Simulation summary

crystal & symmetry & case & functional & result \\
\hline
LaKGeS₄ & P2₁, #4 & mobile holes (h⁺) & HSE06 with spin–orbit coupling & S at carrier concentration 1e+18 cm⁻³ and T = 600 K 636 μV/K; S at carrier concentration 1e+19 cm⁻³ and T = 600 K 438 μV/K; S at carrier concentration 1e+20 cm⁻³ and T = 600 K 242 μV/K; S at carrier concentration 1e+21 cm⁻³ and T = 600 K 58 μV/K \\
Sn₂RbBr₅ & I4/mcm, #140 & mobile holes (h⁺) & r2SCAN with spin–orbit coupling & S at carrier concentration 1e+18 cm⁻³ and T = 900 K 778 μV/K; S at carrier concentration 1e+19 cm⁻³ and T = 900 K 580 μV/K; S at carrier concentration 1e+20 cm⁻³ and T = 900 K 381 μV/K; S at carrier concentration 1e+21 cm⁻³ and T = 900 K 181 μV/K \\